{"formula": "Y3Se2S2", "sg": "C2/m", "xc": "r2SCAN+rVV10", "second-order elastic constant C44 [GPa]": 30.6, "second-order elastic constant C55 [GPa]": 41.9, "second-order elastic constant C66 [GPa]": 48.6, "second-order elastic constant C15 [GPa]": -0.4, "second-order elastic constant C25 [GPa]": -8.1, "second-order elastic constant C35 [GPa]": 28.6}
{"formula": "Pd1 Rh3 Y4", "sg": "P4/mmm", "xc": "r2SCAN meta-GGA", "density of states at the Fermi energy [per eV per atom]": 0.53}
{"formula": "Au1 Mo1 Pd2", "sg": "P4/mmm", "xc": "r2SCAN meta-GGA", "ħω_p (intraband, unscreened) [eV]": 6.41, "smallest principal value of unscreened ħω_p [eV]": 5.01, "position of the lowest plasmon resonance [eV]": 9.84, "negative of the ratio of the real to the imaginary part of the permittivity at 633 nm": 0.07, "total solar absorptance of an opaque surface [%]": 33, "daylight transmittance of a 10 nm film [%]": 17}
{"formula": "Pd8 Sb2 Ti1", "sg": "Immm", "xc": "r2SCAN meta-GGA", "mean imaginary part of the interband dielectric function from 800 to 2500 nm": 44}
{"formula": "Al2 Cu2 Ni1 Pd1 Ti2", "sg": "P-4m2", "xc": "r2SCAN meta-GGA", "avg. Bader vol. (Ti) [Å3]": 9.8, "avg. Bader vol. (Ni) [Å3]": 18.0, "avg. Bader vol. (Pd) [Å3]": 22.1, "avg. Bader vol. (Cu) [Å3]": 15.9, "avg. Bader vol. (Al) [Å3]": 8.4}
{"formula": "K2Pt(PO4)2", "sg": "P-3", "xc": "r2SCAN meta-GGA", "cohesive energy with SOC [eV/atom]": 4.81}
{"formula": "C22H32N6O6", "sg": "P-1", "xc": "r2SCAN+rVV10", "number of electrons in occupied 2p states per C atom": 2.8, "occupied C 2p band centre relative to the VBM [eV]": -4.55, "number of electrons in occupied 1s states per H atom": 0.7, "occupied H 1s band centre relative to the VBM [eV]": -5.09, "number of electrons in occupied 2p states per O atom": 4.7, "occupied O 2p band centre relative to the VBM [eV]": -3.12}
{"formula": "Lu2 O11 Te4", "sg": "C2/c", "xc": "r2SCAN shifted to the HSE06 gap", "refractive index n (λ → ∞)": 2.11, "clamped-ion dielectric permittivity ε(∞)": 4.45, "RI at 589 nm": 2.17, "optical birefringence (λ → ∞)": 0.236, "birefringence at 589 nm": 0.262, "Abbe number V_d": 27}